Computed values

## dissociation of adsorbed CH3NH2 into adsorbed CH3NH and H on the N/Ti-terminated TiN(100) surface
rev-vdW-DF2 results
remark: not checked against measurements
reaction energy (each species adsorbed separately): 0.77 eV

## Si(100)-(2×1):H with one H per dimer atom, reaction Si-H* + BCl3 → Si-Cl* + BHCl2, 1.18 nm² supercell
ωB97M-V//r2SCAN+rVV10 results
remark: not checked against measurements
reaction energy (from the separated reactants to the adsorbed products): -0.41 eV
reaction energy (from the separated reactants to the separated products): -0.26 eV
desorption energy of the gaseous product: 0.16 eV

## elementary step CCN* → CN* + C* on TaSi2(10-12) with Si termination
rev-vdW-DF2 results
remark: not checked against measurements; the surface itself rearranges
reaction energy (each species adsorbed separately): 0.68 eV

## the reaction MoO(N(CH3)2)* → Mo(N(CH3)2)* + O* on Mo(110)
RPBE//rev-vdW-DF2 results
remark: this method puts whole depositions too far uphill
reaction energy (each species adsorbed separately): -0.02 eV

## bare Ru(0001), reaction [C6H15O3Si]* + Ru(PhEt)(Et-chd) → [C6H15O3Si]Ru(PhEt)* + Et-chd (Ru(PhEt)(Et-chd) = (1-ethyl-1,4-cyclohexadiene)(ethylbenzene)ruthenium) at a full inhibitor layer of trimethoxy(propyl)silane (bound by Si(nPr)(OMe)3 → SiC6H15O3* + ½ H2; 1.9 per nm²), less one molecule per cell,, 1.57 nm² cell
rev-vdW-DF2//r2SCAN+rVV10 results
remark: not checked against measurements
reaction energy (from the separated reactants to the separated products): 2.31 eV

## the reaction RhO(cod)* → RhO* + cod* on Rh(211), cod: 1,5-cyclooctadiene
r2SCAN+rVV10//rev-vdW-DF2 results
remark: this method puts whole depositions too far uphill; the slab's lower magnetic state isn't used
reaction energy (each species adsorbed separately): -0.44 eV

## a-SiN:H ([H] = 20 at.%, cell composition Si44N62H26), reaction Si-N + H2 → Si-H + H-N of one molecule with one Si-N bond, representative scissile bond of 1.71 Å, attacked Si center 4-fold coordinated by N, departing N 3-fold by Si, angled 117° and 126° from that bond
rev-vdW-DF2 on r2SCAN+rVV10 geometries results
remark: the same calculation in r2SCAN+rVV10 missed its lab check on reaction energies; the glass is a bond-switching model; the attacked bond doesn't fully break
reaction energy (from the free gas and the empty glass, negative if favourable): 1.97 eV

## the reaction CH3N(C)CH2* → CH3NC* + CH2* on Al/Co-terminated CoAl(110)
rev-vdW-DF2 results
remark: not checked against measurements
reaction energy (each species adsorbed separately): -0.28 eV

## the reaction H2O2* → 2 OH* on Ir(111)
r2SCAN+rVV10//rev-vdW-DF2 results
remark: not checked against measurements
reaction energy (each species adsorbed separately): -2.59 eV

## SiHF2* dissociation to SiHF* + F* at the (110) surface of tungsten
r2SCAN+rVV10//rev-vdW-DF2 results
remark: not checked against measurements
reaction energy (each species adsorbed separately): -0.12 eV

## native oxide of molybdenum, modeled as amorphous MoO3 with 4.1 OH per nm², reaction O-H* + SiMe2(NMe2)2 → O-SiMe2(NMe2)* + HNMe2 (SiMe2(NMe2)2 = bis(dimethylamino)dimethylsilane), 1.46 nm² supercell
r2SCAN+rVV10 results
remark: not checked against measurements; one patch of a glass that a learned potential made
reaction energy (from the separated reactants to the separated products): -1.21 eV

## amorphous Al2O3 film surface with an areal OH density of 7.2/nm², reaction AlMe3 → AlMe2* + Me* (AlMe3 = trimethylaluminium) at a full inhibitor layer of (dimethylamino)trimethylsilane (bound by SiMe3(NMe2) + H* → SiC3H9* + C2H7N; 2.7 per nm²), less one molecule per cell,, 1.11 nm² supercell
HSE06-D3(BJ)//r2SCAN+rVV10 results
remark: not checked against measurements; one patch of a glass that a learned potential made; the slab has a lower form
reaction energy (from the separated reactants to the adsorbed products): 0.07 eV

## elementary step SiHF3* + * → SiF3* + H* on Mo5Si3(110) with Si termination
r2SCAN+rVV10//rev-vdW-DF2 results
remark: not checked against measurements
reaction energy (each species adsorbed separately): -1.19 eV

## amorphous LaAlO3, reaction La-O + H2O → La-OH + H-O of one molecule with one La-O bond, at one 2.22 Å bond picked for a low transition state and for a low product, with the attacked La bonded to 6 O, and the leaving O to 3 La at angles of 118° and 127° to the bond
rev-vdW-DF2 on r2SCAN+rVV10 geometries results
remark: the same calculation in r2SCAN+rVV10 missed its lab check on reaction energies; a learned potential made the glass; other bonds change too; the search is unsure in glasses with a metal; the molecule falls apart with no barrier; the attacked bond doesn't fully break
reaction energy (from the free gas and the empty glass, negative if favourable): -1.50 eV

## the reaction MoH2Cp2* → MoHCp2* + H* on Si-terminated Mo3Si(110)
rev-vdW-DF2 results
remark: this method puts whole depositions too far uphill
reaction energy (each species adsorbed separately): -0.10 eV

## AlN(10-10), with one NH2 on each top Al and one H on each top N, reaction N-H* + N-AlMeCl* → (N)2AlCl* + CH4 (later ligand exchange; following N-H* + AlMe2Cl → N-AlMeCl* + CH4; the grafted Al is bonded to one N and one NH2 of the surface), 0.93 nm² cell
RPBE//r2SCAN+rVV10 results
remark: not checked against measurements
reaction energy (to the separated products, at the best site found): -0.22 eV

## the reaction CC(O)O* → CO2* + C* on Cu(111)
rev-vdW-DF2 results
remark: not checked against measurements
reaction energy (each species adsorbed separately): 0.43 eV

## elementary step NbI4* + * → NbI3* + I* on NbSi2(10-12) with Si termination
rev-vdW-DF2 results
remark: this method puts whole depositions too far uphill; the surface itself rearranges
reaction energy (each species adsorbed separately): -0.39 eV

## reaction SiH2SiH2* → 2 SiH2* on Si-terminated MnP-type RhSi(011) (axes b < a < c)
r2SCAN+rVV10//rev-vdW-DF2 results
remark: not checked against measurements
reaction energy (each species adsorbed separately): -0.28 eV

## reaction AlH(N(CH3)2)2* → Al(N(CH3)2)2* + H* on Al/Sc-terminated Al3Sc(111)
optB88-vdW//rev-vdW-DF2 results
remark: this method puts whole depositions too far uphill
reaction energy (each species adsorbed separately): -0.07 eV

## SiHN(C(CH3)(NCH3))(CH3)* → SiN(C(CH3)(NCH3))(CH3)* + H* on the Ni-terminated δ-Ni2Si(100) surface (b < a < c)
optB88-vdW//rev-vdW-DF2 results
remark: not checked against measurements; the surface itself rearranges
reaction energy (each species adsorbed separately): -0.01 eV

## process MoO(NH)(OH)(a) → MoO(H2O)N(a) on a β-Mo2N(001) slab terminated by Mo/N
rev-vdW-DF2 results
remark: this method puts whole depositions too far uphill
reaction energy (each species adsorbed separately): 0.98 eV

## amorphous SiO2 film surface with an areal OH density of 4.1/nm², reaction MoF6 → MoF5* + F* at a full inhibitor layer of trimethoxy(propyl)silane (bound by Si(nPr)(OMe)3 + H* → SiC5H13O2* + CH4O; 2.8 per nm²), 1.45 nm² supercell
optB88-vdW//r2SCAN+rVV10 results
remark: not checked against measurements; includes a rearrangement of the surface; one patch of a glass that a learned potential made; the slab has a lower form
reaction energy (from the separated reactants to the adsorbed products): 0.10 eV

## reaction AlCpI2* → AlI2* + (Cp)* on Al-terminated θ-CuAl2(001)
RPBE//rev-vdW-DF2 results
remark: this method puts whole depositions too far uphill; an adsorbate has partly split
reaction energy (each species adsorbed separately): 0.05 eV